Calculated properties

Task: estimate the HSE06 at r2SCAN's lattice result for a Ga–P defect pair (Ga_{Si}–P_{Ge}) in zinc blende SiGe (an ordered alloy, charge 0, C3v symmetry, local vibrational mode: the highest of 4, 2-fold degenerate).
Answer: harmonic wavenumber (64-site cell, one k-point) 442 cm-1

Task: estimate the rev-vdW-DF2 result for the band of the N-H stretch of weakly hydrogen-bonded NH bonded to two Si (one mode per cell) at the reacting site after the step O-H* + SiMe3(NMe2) → O-SiMe3* + HNMe2 on β-Si3N4(0001) with 6.0 OH and 6.0 NH per nm² (1.5 nm² cell) (remark: such values missed their lab check in r2SCAN+rVV10; the product may have lower forms).
Answer: harmonic wavenumber 3431 cm-1

Task: estimate the PBEsol at r2SCAN's lattice result for an As–B defect pair (As_{N}–B_{Ga}) in wurtzite gallium mononitride (charge +4, C1 symmetry, local vibrational mode: the 2nd highest of 5 found about its light atoms) (remark: further local modes may be missing).
Answer: harmonic wavenumber 970 cm-1

Q: What does r2SCAN+rVV10 give for the band of the C-C stretch of CH3 bonded to C (mixed with the rock of CH3 bonded to C; N-C stretch of CH3 bonded to N; the higher in wavenumber of 2 such; one mode per cell) at the reacting site after the step (O)2Hf(NEtMe)2* + H2O → (O)2Hf(NEtMe)(OH)* + HNEtMe (earlier: Hf(NEtMe)4 binds at O-H and loses NEtMe as HNEtMe, then the grafted group loses NEtMe as HNEtMe to another O-H) on a-SiO2 terminated by OH at an areal density of 4.1 nm⁻² (supercell cross-section 1.5 nm²) (remark: such values missed their lab check in r2SCAN+rVV10; one small patch, and a learned potential made the glass; the product may have lower forms)?
A: The harmonic wavenumber is 1075 cm-1.

Q: What does GGA-PBEsol give for the band of the rock of CH2 bonded to C and three Ru (one mode per cell) at the reacting site after the step ZnEt2 → ZnEt* + Et* on bare ruthenium (0001) substrate (supercell cross-section 1.0 nm²) (remark: such values missed their lab check in r2SCAN+rVV10; the product may have lower forms)?
A: The harmonic wavenumber is 585 cm-1.

Task: estimate the r2SCAN+rVV10 result for the band of the O-H stretch of hydrogen-bonded OH bonded to Ga and In (the lower in wavenumber of 2 such; one mode per cell) at the reacting site after the step O-H* + WF6 → O-WF5* + HF on a-InGaZnO4 terminated by OH at an areal density of 6.9 nm⁻² (supercell cross-section 1.2 nm²) (remark: such values missed their lab check in r2SCAN+rVV10; one small patch, and a learned potential made the glass; the product may have lower forms).
Answer: harmonic wavenumber 3261 cm-1 and harmonic wavenumber with D in place of H 2380 cm-1

Q: What does r2SCAN+rVV10 give for the band of the umbrella of CH3 bonded to Al (one mode per cell) at the reacting site after the step AlMe2(OiPr) → AlMe(OiPr)* + Me* on bare molybdenum (110) substrate (supercell cross-section 1.1 nm²) (remark: such values missed their lab check in r2SCAN+rVV10; the product may have lower forms)?
A: The harmonic wavenumber is 1189 cm-1 and the harmonic wavenumber with D in place of H is 930 cm-1.

Q: What does r2SCAN+rVV10 give for a gain peak (mostly the scissor of BH2 bonded to Si) in the infrared difference spectrum (after less before, reacting groups only, field normal to the surface, 20 cm-1 line width) of the step BH3(g) → BH2* + H* (at two neighbouring top atoms (bare Si and bare Si)) on H/Si(111) (H-capped everywhere but the reacting site) (supercell cross-section 1.2 nm²) (remark: the product may have lower forms)?
A: The harmonic wavenumber is 1132 cm-1.

Q: What does HSE06-D3(BJ) give for the band of the C-H stretch of CH3 bonded to N (the 2nd highest in wavenumber of 3 such; 2 modes per cell) at the reacting site after the step SiMe3(NMe2) → SiMe3* + NMe2* on bare MgO(100) (1.4 nm² cell) (remark: such values missed their lab check in r2SCAN+rVV10; the product may have lower forms)?
A: The harmonic wavenumber (intensity-weighted mean) is 2902 cm-1.

Task: estimate the GGA-PBEsol result for the band of the rock of CH3 bonded to Si (mixed with the antisymmetric Si-C stretch of CH3 bonded to Si; the 3rd highest in wavenumber of 3 such; 2 modes per cell) at the reacting site before the step O-SiMe3* + Al2Me6 → O-Al2Me5* + SiMe4 (earlier: SiMe3(NMe2) binds at O-H and loses NMe2 as HNMe2) on hydroxylated α-Al2O3(0001), with 15.3 bridging OH per nm² (1.4 nm² cell) (remark: such values missed their lab check in r2SCAN+rVV10).
Answer: harmonic wavenumber (intensity-weighted mean) 637 cm-1

Q: What does r²SCAN give for a Si–vacancy defect pair (Si_{Ga}–V_{Ga}) in cubic gallium monoarsenide (charge -2, Cs symmetry, local vibrational mode: the 2nd highest of 3)?
A: The harmonic wavenumber is 355 cm-1, the harmonic wavenumber (64-site cell, one k-point) is 357 cm-1 and the harmonic wavenumber (³⁰Si in place of ²⁸Si at the defect's Si) is 345 cm-1.

Task: estimate the rev-vdW-DF2 result for the band of the bend of OH bonded to two Hf (the 3rd highest in wavenumber of 7 such; 2 modes per cell) at the reacting site before the step O-H* + O-Hf(OH)3* → (O)2Hf(OH)2* + H2O (earlier: HfCl4 binds at O-H and loses Cl as HCl, then H2O replaces the grafted group's Cl with OH, releasing HCl (three times)) on hydroxylated monoclinic HfO2(-111), with 2.3 terminal OH and 2.3 bridging OH per nm² (1.3 nm² cell) (remark: such values missed their lab check in r2SCAN+rVV10).
Answer: harmonic wavenumber (intensity-weighted mean) 817 cm-1